DFT results

the gas-phase oxidative addition Pt(PF3)3 + HI → PtHI(PF3)3 was studied in ωB97M-V//ωB97X-D3(BJ) (remark: this method missed its lab check on activation energies; a lower saddle may exist; part of the path wasn't followed, so the barrier may be higher), where its activation enthalpy ΔH‡ at 298 K relative to separated reactants (singlet pathway) equals -14.5 kJ mol⁻¹.
Within PW6B95-D3(BJ)//ωB97X-D3(BJ), the gas-phase protolysis Ti(N(CH3)2)2Cl2 + N2H4 → Ti(N(CH3)2)2(NH2NH)Cl + HCl (remark: the same calculation in ωB97M-V missed its lab check on activation energies; DFT didn't confirm the whole path) is found to have a relative enthalpy ΔH of the singlet TS in step 1 of 2 at 298 K (separated reactants as zero) of 9.3 kJ mol⁻¹.
the gas-phase ligand exchange Ir(acac)3 + BH3 → IrH(acac)2 + BH2OC(CH3)(CHC(CH3)(O)) (acac: acetylacetonate) was studied in r²SCAN-D4//ωB97X-D3(BJ) (remark: not checked against measurements), where its relative enthalpy ΔH of the singlet TS in step 2 of 2 at 298 K (separated reactants as zero) equals -39.5 kJ mol⁻¹.
the gas-phase oxygen transfer IrH(PF3)3 + N2O → IrH(O)(PF3)3 + N2 was studied in PBE0-D3(BJ)//ωB97X-D3(BJ) (remark: the same calculation in ωB97M-V missed its lab check on activation energies; strong spin-orbit coupling is left out; a far lower saddle may exist), where its relative enthalpy of the triplet transition state for step 2 of 2 at 298 K (separated reactants = 0) equals 176.5 kJ mol⁻¹.
Within PBE0-D3(BJ)//ωB97X-D3(BJ), the gas-phase conversion of IrClF5 to IrCl2F4 via protonolysis by HCl with release of HF (remark: the same calculation in ωB97M-V missed its lab check on activation energies; one step's saddle wasn't found in DFT; strong spin-orbit coupling is left out) is found to have a transition-state enthalpy at 298 K relative to the separated reactants, quartet path, step 2 of 2 of 87.5 kJ mol⁻¹.
Within ωB97M-V//ωB97X-D3(BJ), the gas-phase protolysis NbH3Cp2 + HI → NbH3CpI + CpH (remark: this method missed its lab check on activation energies; one step's saddle wasn't found in DFT) is found to have a relative enthalpy ΔH of the singlet TS in step 2 of 2 at 298 K (separated reactants as zero) of 143.1 kJ mol⁻¹.
the gas-phase ligand exchange MoCp2Cl2 + AlH3 → MoHCpCl2 + AlH2Cp was studied in PBE0-D3(BJ)//ωB97X-D3(BJ) (remark: not checked against measurements), where its relative enthalpy ΔH of the singlet TS in step 2 of 2 at 298 K (separated reactants as zero) equals -30.2 kJ mol⁻¹.
the gas-phase ligand exchange Ru(acac)2(CO)2 + AlH3 → RuH(acac)(CO)2 + AlH2(acac) (acac: acetylacetonate) was studied in PW6B95-D3(BJ)//ωB97X-D3(BJ) (ωB97X-V for some structures) (remark: not checked against measurements; one step's saddle wasn't found in DFT), where its relative enthalpy ΔH of the singlet TS in step 1 of 2 at 298 K (separated reactants as zero) equals -52.4 kJ mol⁻¹.
the ligand-exchange pathway from TiF4 + Ga(CH3)3 to Ti(CH3)F3 + Ga(CH3)2F in the gas phase was studied in PW6B95-D3(BJ)//ωB97X-D3(BJ) (remark: not checked against measurements; DFT didn't confirm the whole path), where its relative enthalpy ΔH of the singlet TS in step 1 of 2 at 298 K (separated reactants as zero) equals -1.4 kJ mol⁻¹.
Within PW6B95-D3(BJ)//ωB97X-D3(BJ), the ligand-exchange pathway from RhCl(CO)2 + GeH4 to RhH(CO)2 + GeH3Cl in the gas phase (remark: not checked against measurements) is found to have a relative enthalpy ΔH of the singlet TS in step 2 of 2 at 298 K (separated reactants as zero) of -31.4 kJ mol⁻¹.
the gas-phase silylation Cu(dmap)2 + SiH2Cl2 → Cu(SiHCl2)(dmap) + Hdmap (Hdmap: 1-dimethylamino-2-propanol, dmap: 1-dimethylamino-2-propoxide) was studied in PW6B95-D3(BJ)//ωB97X-D3(BJ) (remark: not checked against measurements), where its transition-state enthalpy at 298 K relative to the separated reactants, doublet path, step 2 of 2 equals 38.0 kJ mol⁻¹.
the gas-phase ligand exchange WCl6 + Al(N(CH3)2)3 → W(N(CH3)2)Cl5 + Al(N(CH3)2)2Cl was studied in ωB97M-V//ωB97X-D3(BJ) (ωB97X-V for some structures) (remark: not checked against measurements), where its relative enthalpy ΔH of the singlet TS in step 1 of 2 at 298 K (separated reactants as zero) equals 8.9 kJ mol⁻¹.